Relaxed structures from a DFT study of interstitial O near the interface of SiO2 on the polar faces of GaN

They can include metastable forms and reference structures, such as a clean host or a free molecule. Learned potentials proposed many of the starting structures, and made any amorphous part.

A periodic cell (Ga79H6N75O74Si33, charge +1, net moment 1 μB), relaxed in r2SCAN:
267
Lattice="11.4786 0 0 -0.4415 11.4701 0 0.483 -0.349 25.1699" pbc="T T T"
N 2.292 8.862 0.44
N 8.45 7.217 0.518
N 4.586 11.125 0.605
N 9.373 4.197 0.699
N 6.244 4.893 0.748
N 3.218 5.745 0.716
N 0.112 6.492 0.722
N 5.403 8.026 0.689
N 10.701 9.577 0.829
N 7.713 10.367 0.843
N 1.88 0.474 0.85
N 10.306 1.201 0.91
N 7.19 1.937 0.899
N 1.002 3.481 0.851
N 4.103 2.734 0.968
Ga 4.064 9.361 1.224
Ga 8.008 5.444 1.277
Ga 1.876 7.073 1.272
Ga 10.248 7.749 1.262
Ga 7.188 8.564 1.336
Ga 1.019 10.103 1.327
Ga 6.75 0.126 1.391
Ga 3.711 0.895 1.355
Ga 8.969 2.445 1.441
Ga 2.756 4.007 1.439
Ga 11.115 4.75 1.368
Ga 4.991 6.215 1.376
Ga 0.556 1.716 1.506
Ga 5.873 3.197 1.53
Ga 9.446 10.902 1.5
N 10.245 7.785 3.248
N 4.085 9.327 3.223
N 6.746 0.129 3.349
N 3.672 0.899 3.334
N 11.14 4.732 3.324
N 8.053 5.505 3.262
N 4.981 6.265 3.316
N 1.892 7.055 3.252
N 7.183 8.546 3.285
N 1.014 10.079 3.286
N 0.576 1.687 3.425
N 8.945 2.447 3.393
N 5.862 3.2 3.442
N 2.76 3.987 3.372
N 9.41 10.854 3.422
Ga 3.211 5.779 3.95
Ga 0.114 6.532 3.907
Ga 8.501 7.27 3.941
Ga 5.407 8.058 3.927
Ga 2.342 8.824 3.932
Ga 1.906 0.386 3.968
Ga 10.281 1.179 4.028
Ga 7.185 1.909 4.014
Ga 4.077 2.688 4.004
Ga 0.994 3.484 4
Ga 9.369 4.249 3.968
Ga 6.309 5.006 3.985
Ga 10.735 9.549 3.951
Ga 7.629 10.325 3.977
Ga 4.538 11.088 3.963
N 1.892 0.385 5.922
N 0.994 3.467 5.933
N 9.367 4.249 5.92
N 6.301 5.006 5.934
N 3.226 5.768 5.897
N 0.123 6.527 5.882
N 8.501 7.281 5.906
N 5.423 8.054 5.901
N 2.348 8.832 5.896
N 10.743 9.561 5.906
N 7.631 10.326 5.933
N 4.543 11.093 5.929
N 10.282 1.167 5.975
N 7.171 1.918 5.951
N 4.075 2.697 5.955
Ga 8.936 2.455 6.541
Ga 11.144 4.736 6.531
Ga 1.904 7.041 6.505
Ga 10.266 7.794 6.539
Ga 9.41 10.823 6.548
Ga 6.753 0.131 6.573
Ga 3.649 0.896 6.555
Ga 0.591 1.675 6.564
Ga 5.856 3.219 6.557
Ga 2.749 3.999 6.554
Ga 8.05 5.513 6.594
Ga 4.981 6.276 6.574
Ga 7.185 8.55 6.574
Ga 4.109 9.313 6.574
Ga 1.014 10.083 6.571
N 1.93 7.044 8.436
N 6.766 0.134 8.535
N 3.644 0.9 8.51
N 0.605 1.665 8.526
N 8.921 2.451 8.472
N 5.846 3.226 8.509
N 2.722 4.011 8.497
N 11.14 4.715 8.479
N 4.989 6.272 8.542
N 10.26 7.797 8.499
N 7.198 8.555 8.546
N 9.43 10.812 8.503
N 8.033 5.508 8.564
N 4.128 9.312 8.554
N 1.018 10.09 8.552
Ga 10.267 1.173 9.02
Ga 0.161 6.52 8.997
Ga 7.165 1.945 9.134
Ga 4.05 2.727 9.062
Ga 9.372 4.217 9.128
Ga 2.334 8.793 9.142
Ga 4.545 11.129 9.124
Ga 1.908 0.393 9.218
Ga 0.981 3.459 9.172
Ga 6.264 4.982 9.238
Ga 3.215 5.771 9.178
Ga 8.51 7.281 9.201
Ga 5.461 8.025 9.21
Ga 10.747 9.548 9.197
Ga 7.673 10.337 9.177
N 10.235 1.183 10.905
N 0.226 6.521 10.869
N 3.989 2.757 10.95
N 7.129 1.951 11.089
N 9.359 4.2 11.071
N 3.228 5.765 11.107
N 2.373 8.797 11.095
N 7.741 10.36 11.135
N 4.534 11.148 11.111
N 0.912 3.429 11.197
N 8.513 7.265 11.2
N 5.49 8.049 11.243
N 10.795 9.493 11.242
N 1.929 0.403 11.287
N 6.22 4.953 11.26
Ga 4.129 9.338 11.479
Ga 11.116 4.83 11.586
Ga 10.357 7.614 11.63
Ga 6.795 0.155 11.699
Ga 3.745 1.043 11.729
Ga 0.446 1.581 11.675
Ga 8.923 2.412 11.673
Ga 5.722 3.115 11.717
Ga 9.54 10.905 11.687
Ga 2.722 3.997 11.792
Ga 8.022 5.438 11.766
Ga 1.896 6.999 11.789
Ga 7.272 8.616 11.908
Ga 1.097 10.033 11.914
Ga 4.916 6.264 11.954
O 10.69 5.965 13.078
O 10.928 0.293 13.21
O 4.88 2.039 13.211
H 2.72 3.933 13.318
H 1.69 6.937 13.299
O 6.633 -0.168 13.445
O 8.946 2.013 13.451
O 8.199 5.273 13.569
O 7.405 8.93 13.724
O 1.452 9.766 13.669
O 4.817 6.362 13.794
Si 9.632 5.542 14.22
Si 9.811 0.925 14.263
Si 7.056 10.366 14.415
Si 4.946 2.411 14.806
O 8.467 11.14 14.795
O 6.048 3.632 14.884
O 3.183 8.092 14.902
Si 2.375 9.495 14.941
O 3.518 10.66 14.981
O 10.112 4.29 15.092
Si 3.925 6.674 15.1
O 9.59 6.877 15.191
O 3.507 2.916 15.342
O 2.809 5.495 15.317
O 10.576 1.681 15.482
O 0.98 3.507 15.72
O 6.08 10.234 15.723
O 5.429 1.201 15.755
Si 2.497 4.031 15.934
Si 10.9 3.191 15.968
O 7.34 5.855 16.027
Si 4.719 11.082 15.99
Si 6.764 4.295 16.162
Si 8.405 7.039 16.218
O 1.516 9.518 16.303
O 4.783 6.781 16.531
O 7.916 3.315 16.715
O 8.141 8.542 16.682
O 10.482 9.86 16.873
O 5.653 4.451 17.333
O 10.358 3.312 17.52
O 2.666 4.141 17.517
Si 0.493 9.597 17.517
Si 9.004 9.69 17.504
O 4.218 10.803 17.501
O 8.098 11.008 17.697
Si 5.248 5.941 17.845
O 9.091 6.489 17.799
O 10.383 6.099 17.869
Si 8.822 3.174 18.056
O 0.493 8.189 18.354
O 0.922 10.813 18.511
O 6.626 6.473 18.647
O 8.531 1.834 18.874
Si 2.759 4.872 18.934
O 4.09 5.823 18.949
Si 4.85 -0.167 19.03
Si 7.978 0.32 19.026
O 9.309 9.171 19.012
O 8.383 4.392 19.071
O 6.394 0.284 19.157
O 1.475 5.82 19.193
Si 8.055 5.948 19.167
O 3.968 1.174 19.269
Si 1.014 7.309 19.625
Si 1.187 -0.133 20.049
O 2.892 3.663 19.97
O 4.01 10.066 20.019
O 2.298 8.047 20.248
O 1.632 1.404 20.287
Si 3.114 2.102 20.3
O 8.641 6.662 20.441
Si 9.416 10.103 20.359
O 8.124 11.066 20.355
O 10.671 11.108 20.416
O 11.26 7.125 20.684
Si 2.867 9.389 20.963
O 1.645 10.448 21.046
Si 9.815 7.381 21.345
O 9.513 8.961 21.48
O 3.958 2.189 21.667
O 5.347 0.036 22.331
O 3.242 8.949 22.481
Si 4.829 1.473 22.81
O 9.652 6.747 22.832
O 5.737 8.962 23.398
O 4.927 4.483 23.495
O 11.056 4.603 23.534
O 1.123 7.646 23.5
O 6.043 2.239 23.571
O 9.78 2.236 23.61
O 8.359 4.417 23.622
O 2.331 5.041 23.554
O 1.117 1.194 23.725
O 6.971 6.572 23.652
O 7.784 -0.244 23.796
O 4.27 6.918 23.798
O 8.334 8.644 23.819
Si 2.282 8.706 23.793
Ga 5.596 10.7 23.785
O 9.908 10.663 23.816
O 3.693 1.032 23.947
Ga 0.769 5.895 23.939
O 1.627 10.203 23.873
Si 9.789 3.774 24.046
Ga 6.602 4.003 23.977
Si 8.52 7.059 23.958
Ga 10.852 0.902 24.11
Si 3.778 5.386 24.089
Si 5.729 7.566 24.089
Si 8.444 10.178 24.244
Si 2.303 0.282 24.262
H 7.644 1.555 25.043
H 1.495 3.076 24.997
H 11.13 9.35 24.982
H 4.666 2.408 25.123

A periodic cell (Ga79H6N75O74Si33, charge +1, net moment 1 μB), relaxed in r2SCAN:
267
Lattice="11.4786 0 0 -0.4415 11.4701 0 0.483 -0.349 25.1699" pbc="T T T"
N 2.29 8.853 0.438
N 8.451 7.21 0.504
N 4.585 11.114 0.602
N 9.37 4.19 0.701
N 6.241 4.89 0.745
N 3.214 5.74 0.717
N 0.108 6.485 0.716
N 5.401 8.016 0.683
N 10.7 9.566 0.827
N 7.712 10.353 0.838
N 1.879 0.465 0.85
N 10.304 1.192 0.908
N 7.186 1.929 0.893
N 1 3.476 0.851
N 4.097 2.728 0.961
Ga 4.061 9.349 1.219
Ga 3.711 0.886 1.344
Ga 8.007 5.442 1.268
Ga 1.868 7.066 1.266
Ga 10.243 7.74 1.253
Ga 7.188 8.549 1.324
Ga 1.017 10.093 1.323
Ga 6.751 0.115 1.38
Ga 8.966 2.438 1.432
Ga 2.752 4.004 1.439
Ga 11.112 4.746 1.362
Ga 4.987 6.21 1.373
Ga 0.555 1.711 1.497
Ga 5.87 3.191 1.517
Ga 9.444 10.89 1.49
N 10.239 7.778 3.246
N 4.078 9.316 3.223
N 6.74 0.121 3.341
N 3.672 0.892 3.325
N 11.136 4.729 3.323
N 8.047 5.503 3.26
N 4.973 6.26 3.315
N 1.885 7.049 3.251
N 7.177 8.537 3.28
N 1.011 10.068 3.286
N 0.575 1.682 3.418
N 8.939 2.443 3.385
N 5.858 3.196 3.431
N 2.757 3.984 3.373
N 9.406 10.843 3.415
Ga 0.108 6.528 3.905
Ga 8.497 7.267 3.94
Ga 5.402 8.051 3.926
Ga 2.337 8.812 3.937
Ga 10.73 9.54 3.95
Ga 1.906 0.377 3.952
Ga 10.276 1.171 4.006
Ga 7.177 1.901 4
Ga 4.076 2.68 3.993
Ga 0.988 3.479 3.994
Ga 9.364 4.245 3.959
Ga 6.302 5.001 3.976
Ga 3.202 5.779 3.952
Ga 7.622 10.316 3.966
Ga 4.533 11.078 3.956
N 1.894 0.373 5.905
N 10.273 1.159 5.949
N 7.16 1.911 5.937
N 4.075 2.689 5.944
N 0.989 3.464 5.93
N 9.362 4.247 5.916
N 6.288 5.005 5.927
N 3.213 5.774 5.905
N 0.114 6.527 5.886
N 8.499 7.283 5.912
N 5.414 8.046 5.905
N 2.339 8.812 5.908
N 10.736 9.551 5.913
N 7.62 10.32 5.924
N 4.534 11.081 5.925
Ga 3.645 0.89 6.546
Ga 0.583 1.658 6.53
Ga 8.928 2.445 6.514
Ga 2.755 3.994 6.535
Ga 11.141 4.74 6.527
Ga 1.882 7.03 6.536
Ga 9.398 10.822 6.529
Ga 6.742 0.126 6.565
Ga 5.853 3.216 6.55
Ga 8.038 5.512 6.58
Ga 4.971 6.271 6.582
Ga 10.263 7.786 6.556
Ga 7.173 8.549 6.571
Ga 4.099 9.305 6.579
Ga 1.012 10.078 6.564
N 8.911 2.44 8.438
N 6.751 0.131 8.528
N 3.643 0.897 8.502
N 0.597 1.634 8.476
N 5.852 3.228 8.502
N 2.743 4.008 8.469
N 11.143 4.719 8.48
N 8.018 5.513 8.547
N 1.884 7.024 8.491
N 10.255 7.795 8.541
N 7.178 8.557 8.547
N 1.02 10.086 8.545
N 9.412 10.818 8.482
N 4.974 6.267 8.56
N 4.107 9.302 8.563
Ga 10.262 1.177 8.999
Ga 7.163 1.941 9.126
Ga 4.06 2.721 9.054
Ga 1.004 3.422 9.094
Ga 9.357 4.207 9.079
Ga 0.126 6.5 9.09
Ga 4.535 11.122 9.128
Ga 1.908 0.393 9.21
Ga 6.262 4.979 9.249
Ga 3.2 5.758 9.196
Ga 8.478 7.279 9.19
Ga 5.444 8.023 9.223
Ga 2.317 8.783 9.162
Ga 10.741 9.585 9.164
Ga 7.662 10.342 9.171
N 10.233 1.202 10.882
N 4.019 2.756 10.938
N 0.981 3.358 11.035
N 9.344 4.187 10.988
N 0.11 6.489 11.042
N 7.132 1.948 11.078
N 3.195 5.758 11.136
N 2.342 8.767 11.121
N 7.735 10.369 11.125
N 4.524 11.136 11.118
N 8.477 7.279 11.212
N 10.791 9.567 11.208
N 1.939 0.399 11.277
N 6.24 4.963 11.288
N 5.467 8.049 11.254
Ga 11.143 4.655 11.518
Ga 10.284 7.759 11.517
Ga 4.1 9.33 11.5
Ga 6.785 0.16 11.698
Ga 3.753 1.052 11.73
Ga 0.454 1.582 11.659
Ga 8.921 2.424 11.659
Ga 5.737 3.117 11.736
Ga 9.519 10.953 11.692
Ga 2.708 3.957 11.769
Ga 8.066 5.426 11.76
Ga 1.859 6.978 11.853
Ga 7.236 8.642 11.921
Ga 1.101 10.052 11.926
Ga 4.904 6.257 11.975
O 10.938 0.359 13.195
O 4.917 2.073 13.211
H 2.665 3.844 13.29
O 11.179 4.49 13.315
O 6.652 -0.128 13.447
H 1.628 6.918 13.369
O 8.978 2.099 13.453
O 8.507 5.136 13.508
O 7.422 8.988 13.71
O 1.457 9.773 13.672
O 4.805 6.344 13.802
Si 9.957 5.032 14.156
Si 9.833 1.001 14.274
O 10.375 6.719 14.299
Si 7.081 10.415 14.427
Si 4.998 2.453 14.814
O 8.488 11.206 14.776
O 6.159 3.618 14.885
O 3.179 8.089 14.885
Si 2.385 9.502 14.95
O 3.543 10.652 14.964
Si 3.93 6.673 15.125
O 9.688 7.467 15.23
O 3.544 2.974 15.299
O 2.786 5.514 15.335
O 10.591 1.751 15.49
O 10.046 4.424 15.621
O 6.106 10.278 15.729
O 5.419 1.218 15.756
O 0.997 3.506 15.9
O 7.537 5.822 15.897
Si 2.528 4.043 15.972
Si 4.726 11.099 15.99
Si 10.928 3.17 16.204
Si 6.895 4.298 16.166
O 1.527 9.55 16.306
Si 8.548 6.974 16.431
O 4.811 6.795 16.525
O 8.159 8.525 16.726
O 7.957 3.26 16.798
O 10.491 9.877 16.887
O 5.737 4.5 17.278
O 2.832 4.13 17.532
Si 0.496 9.595 17.525
Si 9.019 9.667 17.54
O 4.205 10.81 17.491
O 10.396 3.103 17.744
O 8.123 10.999 17.748
Si 5.338 5.971 17.843
O 9.216 6.439 17.798
Si 8.816 3.142 18.186
O 0.527 8.172 18.322
O 0.924 10.803 18.535
O 6.709 6.497 18.591
Si 2.85 4.89 18.937
Si 4.841 -0.185 19.029
O 8.447 1.815 19.003
O 4.179 5.836 18.958
Si 8.217 6 19.029
O 9.38 9.184 19.046
Si 7.976 0.277 19.087
O 8.398 4.395 19.136
O 1.541 5.817 19.143
O 6.391 0.191 19.194
O 3.994 1.181 19.271
Si 1.023 7.284 19.59
O 2.934 3.682 19.986
O 3.972 10.059 20.017
Si 1.185 -0.12 20.061
O 1.653 1.414 20.281
Si 3.131 2.113 20.289
O 2.278 8.034 20.268
O 8.651 6.685 20.412
Si 9.452 10.098 20.395
O 8.123 11.011 20.413
O 10.671 11.156 20.45
O 11.277 7.062 20.649
Si 2.837 9.382 20.963
O 1.629 10.455 21.072
Si 9.829 7.356 21.302
O 9.607 8.95 21.504
O 3.952 2.179 21.676
O 5.385 0.043 22.325
O 3.235 8.96 22.489
Si 4.827 1.466 22.805
O 9.664 6.732 22.813
O 5.732 8.95 23.395
O 4.918 4.46 23.505
O 11.065 4.575 23.539
O 1.119 7.635 23.5
O 6.032 2.242 23.576
O 9.766 2.221 23.622
O 8.365 4.413 23.625
O 2.324 5.028 23.559
O 1.119 1.194 23.733
O 6.974 6.555 23.65
O 7.782 -0.252 23.805
O 4.276 6.899 23.789
O 8.326 8.632 23.806
Si 2.27 8.701 23.789
Ga 5.598 10.684 23.785
O 9.909 10.653 23.823
O 3.703 0.987 23.94
Ga 0.759 5.887 23.924
Si 8.531 7.046 23.929
O 1.598 10.189 23.887
Si 9.789 3.762 24.044
Ga 6.609 4.02 23.966
Ga 10.853 0.892 24.102
Si 3.771 5.375 24.09
Si 5.733 7.551 24.081
Si 8.444 10.163 24.237
Si 2.297 0.266 24.259
H 7.646 1.546 25.037
H 1.493 3.076 24.996
H 11.132 9.34 24.98
H 4.658 2.409 25.116

A periodic cell (Ga79H6N75O74Si33, charge +2), relaxed in r2SCAN:
267
Lattice="11.4786 0 0 -0.4415 11.4701 0 0.483 -0.349 25.1699" pbc="T T T"
N 2.292 8.862 0.436
N 8.448 7.216 0.517
N 4.585 11.126 0.606
N 9.371 4.197 0.703
N 6.241 4.895 0.749
N 3.216 5.746 0.717
N 0.109 6.493 0.717
N 5.401 8.025 0.687
N 1.879 0.474 0.849
N 10.699 9.575 0.828
N 7.712 10.366 0.846
N 10.304 1.201 0.909
N 7.187 1.938 0.899
N 1 3.482 0.851
N 4.099 2.734 0.965
Ga 4.062 9.36 1.216
Ga 3.708 0.894 1.348
Ga 8.007 5.446 1.272
Ga 1.871 7.075 1.262
Ga 10.245 7.748 1.253
Ga 7.187 8.562 1.328
Ga 1.017 10.102 1.317
Ga 6.75 0.125 1.385
Ga 8.968 2.445 1.435
Ga 2.752 4.01 1.435
Ga 11.113 4.752 1.361
Ga 4.988 6.218 1.372
Ga 0.554 1.717 1.499
Ga 5.87 3.198 1.524
Ga 9.445 10.901 1.494
N 10.242 7.783 3.247
N 4.083 9.325 3.221
N 6.744 0.128 3.348
N 3.671 0.898 3.333
N 11.138 4.732 3.323
N 8.051 5.504 3.263
N 4.979 6.264 3.316
N 1.89 7.054 3.251
N 7.181 8.544 3.283
N 1.013 10.078 3.282
N 0.575 1.686 3.423
N 8.943 2.446 3.392
N 5.86 3.199 3.44
N 2.759 3.986 3.372
N 9.409 10.853 3.42
Ga 3.208 5.779 3.948
Ga 0.113 6.53 3.903
Ga 8.5 7.268 3.938
Ga 5.406 8.058 3.925
Ga 2.341 8.823 3.929
Ga 10.735 9.547 3.946
Ga 1.905 0.383 3.964
Ga 10.281 1.176 4.024
Ga 7.183 1.905 4.011
Ga 4.076 2.685 4.003
Ga 0.992 3.481 3.998
Ga 9.368 4.246 3.965
Ga 6.308 5.004 3.983
Ga 7.628 10.321 3.972
Ga 4.537 11.086 3.96
N 1.889 0.384 5.921
N 7.168 1.918 5.95
N 0.992 3.466 5.933
N 9.365 4.249 5.919
N 6.298 5.006 5.934
N 3.224 5.767 5.899
N 0.121 6.526 5.88
N 8.499 7.28 5.905
N 5.42 8.053 5.9
N 2.345 8.832 5.895
N 10.742 9.56 5.903
N 7.629 10.325 5.931
N 4.54 11.092 5.927
N 10.28 1.166 5.973
N 4.072 2.697 5.956
Ga 8.932 2.456 6.541
Ga 11.141 4.738 6.533
Ga 1.899 7.045 6.505
Ga 10.262 7.796 6.539
Ga 9.406 10.823 6.549
Ga 6.748 0.131 6.574
Ga 3.645 0.896 6.559
Ga 0.588 1.675 6.568
Ga 5.852 3.22 6.56
Ga 2.745 3.999 6.559
Ga 8.047 5.514 6.597
Ga 4.977 6.278 6.577
Ga 7.181 8.55 6.576
Ga 4.106 9.315 6.576
Ga 1.009 10.085 6.576
N 1.93 7.041 8.437
N 6.764 0.132 8.533
N 3.641 0.897 8.511
N 0.604 1.663 8.525
N 8.919 2.45 8.47
N 5.843 3.224 8.509
N 2.718 4.007 8.502
N 11.14 4.712 8.48
N 4.988 6.269 8.545
N 10.26 7.794 8.496
N 7.197 8.552 8.544
N 9.431 10.807 8.501
N 8.03 5.506 8.563
N 4.128 9.31 8.553
N 1.016 10.087 8.554
Ga 10.268 1.168 9.022
Ga 0.16 6.517 9.001
Ga 7.164 1.941 9.139
Ga 4.05 2.721 9.07
Ga 9.371 4.213 9.134
Ga 2.337 8.792 9.147
Ga 4.545 11.126 9.133
Ga 1.907 0.391 9.233
Ga 0.978 3.45 9.189
Ga 6.264 4.976 9.248
Ga 3.214 5.766 9.184
Ga 8.511 7.279 9.209
Ga 5.462 8.023 9.219
Ga 10.748 9.541 9.209
Ga 7.674 10.334 9.18
N 10.231 1.18 10.9
N 0.232 6.519 10.869
N 3.988 2.755 10.954
N 7.127 1.95 11.088
N 9.36 4.201 11.072
N 3.232 5.757 11.111
N 2.376 8.792 11.097
N 7.741 10.358 11.131
N 4.533 11.147 11.116
N 0.905 3.423 11.21
N 8.513 7.263 11.194
N 5.489 8.047 11.242
N 10.793 9.485 11.249
N 1.928 0.402 11.289
N 6.219 4.949 11.261
Ga 4.13 9.338 11.497
Ga 11.114 4.833 11.599
Ga 6.796 0.155 11.707
Ga 3.746 1.042 11.749
Ga 0.433 1.568 11.711
Ga 8.921 2.412 11.676
Ga 5.719 3.112 11.734
Ga 10.354 7.6 11.663
Ga 9.537 10.904 11.69
Ga 2.719 3.991 11.801
Ga 8.019 5.441 11.776
Ga 1.897 7 11.787
Ga 7.272 8.615 11.911
Ga 1.095 10.034 11.922
Ga 4.919 6.265 11.969
O 10.666 6.009 13.065
O 10.953 0.321 13.196
O 4.884 2.038 13.211
H 2.728 3.928 13.326
H 1.699 6.913 13.3
O 6.641 -0.172 13.446
O 8.946 2.006 13.445
O 8.201 5.275 13.568
O 7.409 8.929 13.715
O 1.462 9.764 13.666
O 4.824 6.369 13.796
Si 9.629 5.557 14.232
Si 9.823 0.932 14.264
Si 7.068 10.363 14.417
Si 4.955 2.415 14.814
O 8.492 11.129 14.766
O 6.053 3.636 14.879
O 3.173 8.083 14.89
Si 2.384 9.496 14.944
O 10.139 4.281 15.046
O 3.539 10.649 14.967
Si 3.93 6.673 15.108
O 9.596 6.874 15.208
O 3.511 2.913 15.336
O 2.817 5.488 15.303
O 10.588 1.685 15.474
O 5.438 1.199 15.75
O 0.99 3.504 15.715
O 6.097 10.238 15.724
Si 2.503 4.03 15.937
Si 10.909 3.199 15.964
O 7.349 5.859 16.023
Si 4.73 11.08 15.989
Si 6.77 4.303 16.162
Si 8.427 7.029 16.264
O 1.525 9.541 16.302
O 4.782 6.785 16.533
O 7.923 3.319 16.704
O 8.151 8.549 16.672
O 10.489 9.87 16.867
O 5.651 4.456 17.325
O 10.361 3.305 17.508
O 2.675 4.146 17.516
Si 0.497 9.612 17.514
Si 9.012 9.69 17.503
O 4.218 10.803 17.495
O 8.105 11.01 17.69
Si 5.254 5.945 17.85
O 9.078 6.506 17.82
O 10.396 6.086 17.896
Si 8.825 3.184 18.052
O 0.515 8.209 18.352
O 0.918 10.829 18.511
O 6.626 6.476 18.65
O 8.534 1.838 18.864
Si 2.761 4.879 18.933
O 4.091 5.828 18.949
Si 4.853 -0.167 19.024
Si 7.984 0.325 19.016
O 9.322 9.177 19.011
O 6.397 0.285 19.148
O 8.373 4.391 19.068
O 1.474 5.82 19.195
Si 8.069 5.955 19.153
O 3.969 1.172 19.272
Si 1.003 7.306 19.617
Si 1.184 -0.126 20.05
O 2.897 3.668 19.968
O 4.014 10.067 20.018
O 1.627 1.411 20.289
Si 3.108 2.106 20.29
O 2.288 8.044 20.254
O 8.126 11.072 20.349
Si 9.415 10.105 20.359
O 10.674 11.106 20.434
O 8.63 6.653 20.454
O 11.258 7.139 20.689
Si 2.862 9.39 20.95
O 1.651 10.459 21.045
Si 9.806 7.383 21.334
O 9.493 8.962 21.483
O 3.943 2.189 21.669
O 5.375 0.054 22.325
O 3.242 8.961 22.478
Si 4.82 1.479 22.801
O 9.66 6.754 22.835
O 5.727 8.963 23.401
O 4.923 4.476 23.5
O 11.06 4.59 23.539
O 1.124 7.643 23.499
O 9.764 2.23 23.623
O 6.029 2.252 23.571
O 8.363 4.425 23.626
O 2.325 5.032 23.561
O 1.116 1.201 23.733
O 6.968 6.565 23.653
O 7.781 -0.24 23.808
O 4.271 6.91 23.793
O 8.316 8.64 23.828
Si 2.277 8.709 23.78
Ga 5.596 10.7 23.784
O 9.907 10.657 23.824
O 3.699 1.01 23.943
Ga 0.763 5.895 23.923
O 1.611 10.2 23.878
Si 9.788 3.771 24.045
Ga 6.608 4.023 23.97
Si 8.521 7.055 23.95
Ga 10.85 0.899 24.1
Si 3.771 5.383 24.088
Si 5.728 7.563 24.084
Si 8.441 10.175 24.243
Si 2.298 0.278 24.257
H 7.648 1.554 25.042
H 1.492 3.079 24.997
H 11.128 9.349 24.981
H 4.662 2.411 25.12
